With TASK on r2SCAN geometries, we obtain for heavily chlorine-doped GaN (P63mc, 2.78% of the nitrogen replaced, 1.2×10²¹ dopant atoms/cm³) (neutral dopants in a periodic supercell, undoped r2SCAN lattice parameters, without SOC) (remark: not checked against measurements) a number of free electrons per dopant atom of 2. With PBE0-D3(BJ)/SMD//B3LYP-D4 with no outer waters, we obtain for the aqueous conversion of [Mn(C2H7NO)2(H2O)2]²⁺ (distorted octahedral, sextet, ligand bound by 2 alcohol OH and 2 amine N, protonated at coordinated alcohol O ×2) to [Mn(C2H7NO)2(H2O)3]²⁺ (octahedral, sextet, ligand bound by 1 alcohol OH and 2 amine N, protonated at alcohol O and coordinated alcohol O) (balanced by liquid water; ligand, in any protonation state: ethanolamine) (remark: not checked against measurements) a ΔG° at 25 °C of 14.2 kJ/mol. Calculations on the reaction Si3H8(g) → SiH(SiH3)2* + H* (dissociative adsorption) at two neighbouring atoms of a step's edge (bare Si and bare Si) on otherwise H-terminated Si(001)-(2×1) with nonrebonded SB steps (lateral cell area of 4.73 nm²) with r2SCAN+rVV10 yield a zero-point energy correction to the adsorption energy before reaction of 0.03 eV and a zero-point vibrational energy (ZPVE) correction to the reaction energy of the product relative to the separated reactants of 0.06 eV. With HSE06 ΔSCF on r2SCAN+rVV10 geometries, we obtain for an O atom (bonded to C and Si; one of 2 alike) of intact adsorbed Si(OEt)4 on fluorinated monoclinic HfO2(-111) surface (18.3 F/nm²) (adsorption density 0.76 nm⁻²) (remark: not checked against measurements; the surface is metastable, as it has a lower form; a bond of the surface opens) a binding-energy shift ΔEb of the O 1s photoelectron line from that of O bound to C and Si in gaseous tetraethyl orthosilicate (TEOS) of 1.67 eV.